First-principles data

At the a learned potential level, L12 trinickel silicide shows a lowest energy to swap two atoms with a machine-learned force field (MLFF-optimized cells, not reoptimized by DFT) of 1.57 eV and a MLIP energy of the most stable alternative ordering relative to the crystal (smallest cells, or any cell if clearly below the crystal, relaxed with the MLIP but not DFT) of 43 meV atom⁻¹.

At the a learned potential level, cubic SnAgPd2 [No. 225] (pair: Ag Pd) shows a lowest energy to swap two atoms with a machine-learned force field (MLFF-optimized cells, not reoptimized by DFT) of 0.54 eV and a MLIP energy of the most stable alternative ordering relative to the crystal (smallest cells, or any cell if clearly below the crystal, relaxed with the MLIP but not DFT) of 131 meV atom⁻¹.

At the a learned potential level, cubic Be4MnSc [No. 216] (pair: Mn Sc) shows a lowest energy to swap two atoms with a machine-learned force field (MLFF-optimized cells, not reoptimized by DFT) of 1.41 eV and a MLIP energy of the most stable alternative ordering relative to the crystal (smallest cells, or any cell if clearly below the crystal, relaxed with the MLIP but not DFT) of 55 meV atom⁻¹.